First-principles data

Calculations on P substituting for S in Cu2ZnSnS4 (I-4) (1 in 16) with LDA yield a theoretical HOMO-LUMO gap of 0.000 eV.